First-principles data

1. monoclinic Pb(OH)4 (space group P21), no spin: r2SCAN+rVV10 crystal density 5.59 g/cm³, atomisation energy per atom 3.66 eV atom⁻¹
2. tetragonal Ca2CuO2Br2 (space group I4/mmm): GGA-PBE crystal density 3.80 g/cm³, signed distance to the hull of all other phases (positive above) 0 meV/atom, atomisation energy per atom 4.24 eV atom⁻¹, density of states at the Fermi energy 0.12 per eV per atom
3. hexagonal ZrNi2Be2Si (space group P-62m): r2SCAN meta-GGA crystal density 5.90 g/cm³, signed distance to the hull of all other phases (positive above) 135 meV/atom, atomisation energy per atom 5.07 eV atom⁻¹, density of states at the Fermi energy 0.43 per eV per atom
4. Li2FePdO4 (space group P2/m): r2SCAN meta-GGA crystal density 5.23 g/cm³, atomisation energy per atom 4.37 eV atom⁻¹
5. rhombohedral PbF3 (space group R-3m): r2SCAN+rVV10 crystal density 7.59 g/cm³, atomisation energy per atom 3.74 eV atom⁻¹
6. rhombohedral BaHf(BO3)2 (space group R-3): r2SCAN meta-GGA crystal density 5.53 g/cm³, signed distance to the hull of all other phases (positive above) -40 meV/atom, atomisation energy per atom 6.99 eV atom⁻¹
7. monoclinic Na2SbBr5 (space group C2): r2SCAN+rVV10 crystal density 3.78 g/cm³, signed distance to the hull of all other phases (positive above) 50 meV/atom, atomisation energy per atom 2.74 eV atom⁻¹
8. tetragonal SmCuP2 (space group I4/mmm): r2SCAN meta-GGA crystal density 6.51 g/cm³, signed distance to the hull of all other phases (positive above) 37 meV/atom, density of states at the Fermi energy 0.21 per eV per atom
9. monoclinic NbSeIBr2 (space group P2/c): r2SCAN meta-GGA crystal density 4.65 g/cm³, signed distance to the hull of all other phases (positive above) -3 meV/atom, atomisation energy per atom 3.46 eV atom⁻¹
10. cubic Eu3PbN (space group Pm-3m): r2SCAN+rVV10 crystal density 8.91 g/cm³, signed distance to the hull of all other phases (positive above) -117 meV/atom, atomisation energy per atom 4.05 eV atom⁻¹, density of states at the Fermi energy 1.88 per eV per atom
11. triclinic Zn7In11Sn7P25 (space group P1): r2SCAN meta-GGA crystal density 4.61 g/cm³, signed distance to the hull of all other phases (positive above) 6 meV/atom, atomisation energy per atom 3.20 eV atom⁻¹
12. monoclinic TiAs2S5 (space group C2): r2SCAN+rVV10 crystal density 3.44 g/cm³, signed distance to the hull of all other phases (positive above) 57 meV/atom, atomisation energy per atom 3.91 eV atom⁻¹
13. cubic Tl3TaSe4 (space group I-43m): GGA-PBEsol crystal density 7.73 g/cm³
14. KCo4O8 (space group P63/mmc): r2SCAN meta-GGA crystal density 3.86 g/cm³, signed distance to the hull of all other phases (positive above) 62 meV/atom, atomisation energy per atom 4.57 eV atom⁻¹, density of states at the Fermi energy 0.31 per eV per atom
15. tetragonal Li5S3 (space group I4/mmm): r2SCAN meta-GGA crystal density 1.64 g/cm³, atomisation energy per atom 3.46 eV atom⁻¹
16. orthorhombic P3O4F5 (space group Cmc21): r2SCAN+D4 crystal density 2.15 g/cm³, signed distance to the hull of all other phases (positive above) 46 meV/atom
17. tetragonal Li2BeSiO4 (space group I-4): r2SCAN meta-GGA crystal density 2.71 g/cm³, signed distance to the hull of all other phases (positive above) 18 meV/atom, atomisation energy per atom 5.67 eV atom⁻¹ [experiment: Li2BeSiO4 (liberite, Pc): density = 2.69 g/cm³ (from X-ray cell)]
18. Li2MgSiSe4 (space group Pmn21): r2SCAN+rVV10 crystal density 3.41 g/cm³, signed distance to the hull of all other phases (positive above) 4 meV/atom, atomisation energy per atom 3.71 eV atom⁻¹
19. tetragonal YZrGe (space group P4/nmm): r2SCAN meta-GGA crystal density 6.03 g/cm³, signed distance to the hull of all other phases (positive above) 9 meV/atom, atomisation energy per atom 5.37 eV atom⁻¹, density of states at the Fermi energy 0.67 per eV per atom
20. monoclinic Sr3Ge2As4 (space group C2/c): r2SCAN+rVV10 crystal density 4.81 g/cm³, signed distance to the hull of all other phases (positive above) 22 meV/atom, atomisation energy per atom 3.86 eV atom⁻¹
21. AuPSe (space group R-3): r2SCAN meta-GGA crystal density 6.72 g/cm³, signed distance to the hull of all other phases (positive above) 24 meV/atom, atomisation energy per atom 3.23 eV atom⁻¹
22. CsCoBr3 (space group P63/mmc): GGA-PBE crystal density 4.37 g/cm³, signed distance to the hull of all other phases (positive above) 24 meV/atom, atomisation energy per atom 2.92 eV atom⁻¹
23. monoclinic TbHfF7 (space group P21/m): GGA-PBE crystal density 5.39 g/cm³, signed distance to the hull of all other phases (positive above) -19 meV/atom
24. rhombohedral Be3Ti7N9 (space group R3m): r2SCAN meta-GGA crystal density 4.84 g/cm³, signed distance to the hull of all other phases (positive above) 42 meV/atom, atomisation energy per atom 6.30 eV atom⁻¹, density of states at the Fermi energy 0.32 per eV per atom
25. orthorhombic CaMn2O4 (space group Fddd): r2SCAN meta-GGA crystal density 4.33 g/cm³, signed distance to the hull of all other phases (positive above) 46 meV/atom, atomisation energy per atom 5.29 eV atom⁻¹ [experiment: CaMn2O4 (marokite, Pbcm): density = 4.64 g/cm³ (single crystal)]
26. orthorhombic TiFeSi (space group Ima2), no spin: r2SCAN meta-GGA crystal density 5.76 g/cm³, atomisation energy per atom 5.25 eV atom⁻¹, density of states at the Fermi energy 0.37 per eV per atom [experiment: TiFeSi (ordered Fe2P-type superstructure, orthorhombic, Ima2): density = 5.57 g/cm³ (directly measured density)]
27. triclinic Cr2VO7 (space group P-1): r2SCAN+U crystal density 3.32 g/cm³, signed distance to the hull of all other phases (positive above) -10 meV/atom
28. tetragonal BeMnF4 (space group I41/amd): r2SCAN+U crystal density 3.61 g/cm³, signed distance to the hull of all other phases (positive above) -3 meV/atom
29. monoclinic NiZrS2 (space group C2/m): r2SCAN meta-GGA crystal density 5.22 g/cm³, signed distance to the hull of all other phases (positive above) 11 meV/atom, atomisation energy per atom 5.42 eV atom⁻¹, density of states at the Fermi energy 0.07 per eV per atom
30. triclinic Cs2Hg2I5Br (space group P1): r2SCAN meta-GGA crystal density 4.58 g/cm³, signed distance to the hull of all other phases (positive above) 20 meV/atom, atomisation energy per atom 1.98 eV atom⁻¹
31. hexagonal LuCl3 (space group P63/mmc): r2SCAN+rVV10 crystal density 3.80 g/cm³, signed distance to the hull of all other phases (positive above) 116 meV/atom, atomisation energy per atom 4.64 eV atom⁻¹ [experiment: LuCl3 (C2/m): density = 3.98 g/cm³]
32. tetragonal Ti2TaO6 (space group P42/mnm): r2SCAN meta-GGA crystal density 6.26 g/cm³, signed distance to the hull of all other phases (positive above) -6 meV/atom, atomisation energy per atom 7.03 eV atom⁻¹, density of states at the Fermi energy 0.16 per eV per atom